Computed values

[r2SCAN meta-GGA] La2RhPdP2O2 in P-4m2: dip position in the reflection spectrum = 740 nm, dip reflectivity R_dip = 15 %